{"compound": "L12 Ni3Pt", "space_group": "Pm-3m", "system": "(111) surface, 6.2 Å film", "method": "GGA-PBEsol", "E_surf [J m-2]": 2.12}
{"compound": "YSc₂InN₄", "space_group": "P4mm", "system": "under -0.75% of biaxial strain in the (001) plane", "method": "DFT-LDA", "calculated largest energy gap near the Fermi level [eV]": 0.293, "calculated occupied-unoccupied gap [eV]": 0.293}
{"compound": "RbLiO", "space_group": "P63/mmc", "system": "(11-20) surface, 5.1 Å film", "method": "DFT-LDA", "E_surf [J m-2]": 0.54}
{"compound": "Ba₂ScTaO₆", "space_group": "P4/mmm", "system": "neutral O vacancy (VO) (next to 2 Sc), 30-atom cell", "method": "GGA-PBE", "remark": "doubtful: the moment doesn't fit the electron count, so bands are partly filled on this k-mesh", "total spin moment m_s of the cell [μ_B]": 1.05, "highest spin moment of any atom [μ_B]": 0.038}
{"compound": "CuAl3", "space_group": "C2/m", "method": "GGA-PBE", "D(E) averaged from about 0.4 eV below to about 0.4 eV above E_F [states/eV per atom]": 0.349}
{"compound": "HfTiS₂Se₂", "space_group": "P2/m", "system": "two-dimensional crystal, 1 layer", "method": "rVV10", "formation energy from the elements [eV atom⁻¹]": -1.27}
{"compound": "Cs2SnGeBrCl5", "space_group": "Pmmm", "method": "PET-OMat-S (machine-learned potential)", "mean atomic volume [Å³ per atom]": 34.0}
{"compound": "In₃Ga₂P₃As₂", "space_group": "R3m", "system": "(11-20) face, 4.1 Å film", "method": "MACE-MPA-0 (machine-learned potential)", "E_surf [J m-2]": 0.47}